Simulation summary

Calculations on an oxygen vacancy close to the interface between nitrided SiO2 and Si(001) (2.7 Å into the amorphous SiO2 from interface 1, at a site bonded to 2 Si) with HISS (remark: one site in one model; the same calculation in HSE06 missed its lab check) yield an effective correlation energy U (charge +1) of -0.40 eV.
With TASK, we obtain for a near-interface H_i at the GaN(1-100)/SiO2 interface (4.6 Å into the amorphous SiO2 from interface 1, bonded to 1 O at charge +1, bonded to 1 Si at charge -1) (remark: one site in one model; its depth differs with its charge; the same calculation in HSE06 missed its lab check) an effective correlation energy U (charge 0) of -1.31 eV.
With HISS, we obtain for gallium on the silicon site near the interface of a-SiO2 on a-InGaZnO4 (0.3 Å into the amorphous SiO2 from interface 2, at a site bonded to 4 O) (remark: one site in one model; involves a charge at which the stack's own anions bond to each other; the same calculation in HSE06 missed its lab check) an effective correlation energy U (charge 0) of 0.44 eV.
With hybrid DFT (HSE06), we obtain for an O vacancy near the interface of ZrO2 on SiO2 on Si(001) (0.8 Å into the amorphous SiO2 from interface 3, the second interface of SiO2 with ZrO2, at a site bonded to 1 Si + 2 Zr) (remark: one site in one model; a nearby site is lower; a lower state of another sort isn't counted; not converged with the cell's size; this method missed its lab check) an effective correlation energy U (charge +1) of -0.09 eV.
Calculations on interstitial H near the interface of amorphous ZrO2 on amorphous Al2O3 (1.9 Å into the amorphous ZrO2 from interface 2, bonded to 1 O at charge +1, bonded to 2 Zr at charge -1) with HISS (remark: one site in one model; the H stays a proton, with its electrons on the stack's own atoms; the same calculation in HSE06 missed its lab check) yield an effective correlation energy U (charge 0) of -0.91 eV.
Calculations on extra O atom at an interstitial site near the amorphous Al2O3/amorphous In3GaZn2O8 interface (2.3 Å into the amorphous Al2O3 from interface 1, bonded to 2 O at charge +2, bonded to 1 Al + 1 In + 1 Zn at charge -2) with HISS (remark: one site in one model; the defect moves or rebonds away from this site; not converged with the cell's size; its depth differs with its charge; the same calculation in HSE06 missed its lab check) yield an effective correlation energy U (charge +1) of 0.59 eV.
Calculations on a C vacancy near the SiO2/SiC (4H) interface on the polar faces, structure model 3 (0.7 Å into the 4H-SiC from interface 2, the C face, (000-1), of 4H-SiC against SiO2, at a site bonded to 4 Si) with hybrid DFT (HSE06) (remark: one site in one model; the defect moves or rebonds away from this site; includes a wider rearrangement of the stack; this method missed its lab check) yield an effective correlation energy U (charge 0) of 6.06 eV and an effective correlation energy U (charge -1) of -2.30 eV.
Calculations on a Si vacancy near the interface of Si2N2O on Si(001) (5.0 Å into the Si from interface 2, at a site bonded to 4 Si) with TASK (remark: one site in one model; a nearby site is lower; a lower state of another sort isn't counted; the carrier is trapped on other atoms nearby; the same calculation in HSE06 missed its lab check) yield an effective correlation energy U (charge -1) of 0.45 eV.
Calculations on O at an interstitial site in amorphous In-Ga-Zn oxide (In:Ga:Zn = 3:2:1 at. ratio) (at a site where it rests at charge 0 as a peroxide ion, with O bonded to In at 2.28 Å, In at 2.43 Å, In at 2.49 Å, and O bonded to In at 2.14 Å, In at 2.20 Å, In at 2.43 Å) with DD-PBE0 (remark: a learned potential made the glass; not checked against measurements, and a related check on crystals missed; a single hole may be bound too weakly; one site in one model; a lower form of another sort isn't counted) yield an effective correlation energy U of -0.56 eV.
With HISS, we obtain for interstitial O near the interface of amorphous Al2O3 on bixbyite In2O3(001) (0.0 Å into the amorphous Al2O3 from interface 2, bonded to 1 Al + 1 In + 1 O at charge +2, bonded to 4 In at charge -2) (remark: one site in one model; the defect moves or rebonds away from this site; its depth differs with its charge; the same calculation in HSE06 missed its lab check) an effective correlation energy U (charge 0) of 2.30 eV and an effective correlation energy U (charge -1) of -1.15 eV.
With HISS, we obtain for interstitial H near the interface of SiO2 on Si0.5Ge0.5(001) strained to Si (5.4 Å into the amorphous SiO2 from interface 1, bonded to 1 O at charge +1, bonded to 1 Si at charge -1) (remark: one site in one model; its depth differs with its charge; the same calculation in HSE06 missed its lab check) an effective correlation energy U (charge 0) of -0.89 eV.
With DFT (r2SCAN), we obtain for interstitial H near the Si(001)/HfSiO4 interface (0.1 Å into the amorphous HfSiO4 from interface 2, the lower (001) face of Si against HfSiO4, bonded to 2 Si at charge +1, bonded to 1 Si at charge -1) (remark: one site in one model; the same calculation in HSE06 missed its lab check) an effective correlation energy U (charge 0) of -0.04 eV.
Calculations on interstitial O near the interface of amorphous HfO2 on amorphous InGaZn4O7 (4.0 Å into the amorphous InGaZn4O7 from interface 2, bonded to 1 O at charge +2, bonded to 4 Zn at charge -2) with hybrid DFT (HSE06) (remark: one site in one model; not converged with the cell's size; this method missed its lab check) yield an effective correlation energy U (charge +1) of 0.15 eV and an effective correlation energy U (charge 0) of 0.88 eV.
Calculations on interstitial O near the interface of amorphous HfO2 on amorphous Al2O3 (1.7 Å into the amorphous Al2O3 from interface 1, bonded to 2 Al + 1 Hf at charge +2, bonded to 3 Al at charge -2) with HISS (remark: one site in one model; includes a wider rearrangement of the stack; its depth differs with its charge; the same calculation in HSE06 missed its lab check) yield an effective correlation energy U (charge -1) of -0.98 eV.
With HSE06+D3(BJ), we obtain for an O vacancy near the interface of an amorphous HfO2 layer on a MoS2 monolayer (6.1 Å into the amorphous HfO2 from interface 2, at a site bonded to 3 Hf) (remark: one site in one model; not converged with the cell's size; a lower structure may be missing; this method missed its lab check) an effective correlation energy U (charge +1) of -0.56 eV.
With TASK, we obtain for an N dangling bond (backed by two Si) near the interface of Si3N4 on GaN(1-100) (1.5 Å into the amorphous Si3N4 from interface 1) (remark: one site in one model; the same calculation in HSE06 missed its lab check) an effective correlation energy U (charge 0) of 0.94 eV.
Calculations on a Ga vacancy near the HfO2/GaN(0001) interface (6.1 Å into the GaN from interface 1, the Ga face, (0001), of GaN against HfO2, at a site bonded to 4 N) with DFT (r2SCAN) (remark: one site in one model; not converged with the cell's size; the same calculation in HSE06 missed its lab check) yield an effective correlation energy U (charge -2) of 0.07 eV.
With DFT (r2SCAN), we obtain for interstitial H near the Ge(110)/GeO2 interface (4.8 Å into the amorphous GeO2 from interface 2, bonded to 1 O at charge +1, bonded to 1 O at charge -1) (remark: one site in one model; the H stays a proton, with its electrons on the stack's own atoms; its depth differs with its charge; the same calculation in HSE06 missed its lab check) an effective correlation energy U (charge 0) of -0.83 eV.
With DFT (r2SCAN), we obtain for a near-interface O_i at the Al0.25Ga0.75N(0001)/Al2O3 interface (5.9 Å into the Al0.25Ga0.75N from interface 1, the Ga face, (0001), of Al0.25Ga0.75N against Al2O3, bonded to 1 Al + 3 Ga at charge +2, bonded to 1 Al + 2 Ga at charge -2) (remark: one site in one model; includes a wider rearrangement of the stack; the defect moves or rebonds away from this site; the same calculation in HSE06 missed its lab check) an effective correlation energy U (charge +1) of 0.01 eV and an effective correlation energy U (charge 0) of 1.65 eV.
Calculations on Si_Hf near the o-Hf0.5Zr0.5O2(100)/a-SiO2 interface (6.3 Å into the orthorhombic Hf0.5Zr0.5O2 from interface 1, at a site bonded to 7 O) with DFT (r2SCAN) (remark: one site in one model; involves a charge at which the stack's own anions bond to each other; the same calculation in HSE06 missed its lab check) yield an effective correlation energy U (charge +1) of -0.06 eV.
Calculations on interstitial H near the interface of SiO2 on Si0.75Ge0.25(001) strained to Si (0.6 Å into the amorphous SiO2 from interface 1, bonded to 1 Si at charge +1, bonded to 1 Si at charge -1) with TASK (remark: one site in one model; includes a wider rearrangement of the stack; its rebonding leaves an atom further out short of a bond; the same calculation in HSE06 missed its lab check) yield an effective correlation energy U (charge 0) of 0.61 eV.
With TASK, we obtain for the C interstitial near the Al2O3/4H-SiC(0001) interface (0.5 Å into the amorphous Al2O3 from interface 2, the C face, (000-1), of 4H-SiC against Al2O3, bonded to 1 C + 3 Si at charge +2, bonded to 2 Al + 1 C + 1 Si at charge -4) (remark: one site in one model; includes a wider rearrangement of the stack; involves a charge that breaks a bond of the interface's own; not converged with the cell's size; its depth differs with its charge; the same calculation in HSE06 missed its lab check) an effective correlation energy U (charge 0) of 1.52 eV.
With DFT (r2SCAN), we obtain for V_Ga near the interface of Al2O3 with the As-terminated (001) face of In0.5Ga0.5As (2.4 Å into the In0.5Ga0.5As from interface 2, the lower As-terminated (001) face of In0.5Ga0.5As against Al2O3, at a site bonded to 4 As) (remark: one site in one model; the defect moves or rebonds away from this site; not converged with the cell's size; the same calculation in HSE06 missed its lab check) an effective correlation energy U (charge +2) of -1.41 eV, an effective correlation energy U (charge +1) of 1.87 eV, an effective correlation energy U (charge 0) of -0.49 eV, an effective correlation energy U (charge -1) of 0.79 eV and an effective correlation energy U (charge -2) of -0.61 eV.
With DFT (r2SCAN), we obtain for V_Ge near the pseudomorphic Ge/Si(001) interface (3.6 Å into the Ge from interface 1, at a site bonded to 4 Ge) (remark: one site in one model; the same calculation in HSE06 missed its lab check) an effective correlation energy U (charge -1) of 0.20 eV.